Computed values

Mg2Cd3SeS4 (space group Cm); DFT (r2SCAN); m$_{h}$* (harmonic average over directions) 0.521 m0; G$_{H}$ 18.00 GPa; E$_{VRH}$ 48.93 GPa; highest Γ-point phonon frequency of the simulation cell 348.2 cm^-1; mixing enthalpy with respect to Cm Mg$_{2}$Cd$_{3}$Se$_{5}$ and Cm Mg$_{2}$Cd$_{3}$S$_{5}$ 10.03 meV/atom; Poisson's ratio ν$_{H}$ in the Hill approximation 0.359
FrAu3S2 (space group P-3m1); DFT (r2SCAN); m$_{h}$* (harmonic average over directions) 0.653 m0
InLaTe2 (space group R3m); DFT (PBEsol); m$_{h}$* (harmonic average over directions) 0.231 m0; G$_{H}$ 12.96 GPa; E$_{VRH}$ 34.03 GPa; c$_{11}$ 43.01 GPa; c$_{12}$ 19.90 GPa
Rb$_{2}$TeBr$_{4}$I$_{2}$ (space group C2/m); DFT (LDA); m$_{h}$* (harmonic average over directions) 1.375 m0
PbP$_{2}$O$_{6}$ (space group C2/m); DFT (PBEsol); m$_{h}$* (harmonic average over directions) 2.081 m0
AgBO2 (space group Cc); MGGAC (remark: doubtful); m$_{h}$* (harmonic average over directions) 1.079 m0
InGaSSe (space group Cm); r2SCAN-L; m$_{h}$* (harmonic average over directions) 0.386 m0
Sc$_{2}$Se$_{3}$ (scandium(III) selenide) (space group P$\bar{3}$m1); DFT (LDA); m$_{h}$* (harmonic average over directions) 0.637 m0
InSnRbBr$_{4}$Cl$_{2}$ (space group C2); DFT (PBEsol) (remark: doubtful); m$_{h}$* (harmonic average over directions) 4.205 m0
PdSe2Br2Cl4 (space group P-1); DFT (LDA); m$_{h}$* (harmonic average over directions) 1.528 m0
PdCaH$_{6}$ (space group R$\bar{3}$m); PBEsol+SOC; m$_{h}$* (harmonic average over directions) 0.308 m0; G$_{H}$ 29.24 GPa; E$_{VRH}$ 71.74 GPa; c$_{11}$ 89.55 GPa; c$_{12}$ 23.01 GPa
LaPbO$_{2}$Br (space group I4mm); DFT (r2SCAN); m$_{h}$* (harmonic average over directions) 2.498 m0